Calculated properties

rhombohedral ordered PbS0.5Se0.5 (R-3m) | GGA-PBEsol | ΔE_f: -0.54 eV per atom
rhombohedral Hg7S5Se2 (R3m) | GGA-PBE (remark: doubtful: it includes the strain energy of another functional's geometry) | ΔE_f: -0.13 eV per atom
monoclinic ordered Sc0.6Al0.4N (C2/m) | r²SCAN | ΔE_f: -1.82 eV per atom
ZrSi5Ge6 (P3m1) | GGA-PBEsol | ΔE_f: 0.12 eV per atom
tetragonal Sr2HfPbO6 (I4/m) | MACE-MPA-0 (machine-learned potential) | ΔE_f: -2.70 eV per atom
orthorhombic KAlF4 (Cmmm) | GGA-PBEsol | ΔE_f: -3.28 eV per atom
ZrRuN2 (R-3m) | GGA-PBE | ΔE_f: -0.72 eV per atom
Pb2HfRuO6 (I4mm) | GGA-PBEsol | ΔE_f: -1.85 eV per atom
rhombohedral Sr3Mn2O8 (R-3m) | r²SCAN | ΔE_f: -2.56 eV per atom
B2 CoSi | SevenNet-l3i5 (machine-learned potential) | ΔE_f: -0.44 eV per atom [measured: CoSi (FeSi type, P213): formation enthalpy -24 kcal/mol, or -0.52 eV/atom]
orthorhombic HfSnSe4 (Cmmm) | GGA-PBEsol (remark: doubtful: it includes the strain energy of another functional's geometry) | ΔE_f: -0.65 eV per atom
ScInN2 (R-3m) | SevenNet-l3i5 (machine-learned potential) | ΔE_f: -0.82 eV per atom
rhombohedral Cu6InAuS4 (R-3) | GGA-PBEsol | ΔE_f: 0.03 eV per atom
WSi3O8 (C2/m) | GGA-PBEsol (remark: doubtful: it includes the strain energy of another functional's geometry) | ΔE_f: -2.34 eV per atom
glaserite-type K1.5Na0.5CrO4 | r²SCAN (remark: doubtful: it includes the strain energy of another functional's geometry) | ΔE_f: -2.12 eV per atom
MgCo6Ge6 (P6/mmm) | MACE-MPA-0 (machine-learned potential) | ΔE_f: -0.22 eV per atom
Zr2SiGe (Pmmm) | LAK | ΔE_f: -0.50 eV per atom
rhombohedral ordered Mg0.5Hg0.5Te0.25Se0.75 (R3m) | GGA-PBEsol | ΔE_f: -0.61 eV per atom
CSnO4 (C2) | GGA-PBEsol | ΔE_f: -1.13 eV per atom
vacancy-ordered double perovskite Rb2ZrCl6 | r²SCAN | ΔE_f: -2.27 eV per atom
KLaF4 (P-6m2) | SevenNet-0 (machine-learned potential) | ΔE_f: -3.48 eV per atom
Cr2F5 (C2/c) | r²SCAN (remark: doubtful: it includes the strain energy of another functional's geometry) | ΔE_f: -2.92 eV per atom
cubic AlCu (Pm-3m) | GGA-PBE | ΔE_f: -0.15 eV per atom [measured: AlCu (η2, C2/m): formation enthalpy -39.9 kJ/mol, or -0.207 eV/atom]
monoclinic ordered Si1.5Ge0.5C (Cm) | r²SCAN | ΔE_f: 0.16 eV per atom
orthorhombic Nb2Se5 (Pmmn) | GGA-PBEsol | ΔE_f: -0.39 eV per atom
monoclinic ordered GeS0.25Se0.5Te0.25 (Pm) | rev-vdW-DF2 | ΔE_f: -0.21 eV per atom
hexagonal PbGe (P6_3mc) | PET-MAD-S 1.6 (machine-learned potential) | ΔE_f: 0.25 eV per atom
trigonal ordered AlAs0.5Sb0.5 (P3m1) | GGA-PBE | ΔE_f: -0.28 eV per atom
trigonal Li3Ag3Cl5Br (P3m1) | SevenNet-l3i5 (machine-learned potential) | ΔE_f: -1.12 eV per atom
rhombohedral InAlO3 (R32) | WC (remark: doubtful: it includes the strain energy of another functional's geometry) | ΔE_f: -2.27 eV per atom
trigonal HfZrSiO6 (P3m1) | SevenNet-0 (machine-learned potential) | ΔE_f: -2.79 eV per atom
GaAlBi2 (P3m1) | LDA (remark: doubtful: it includes the strain energy of another functional's geometry) | ΔE_f: 0.06 eV per atom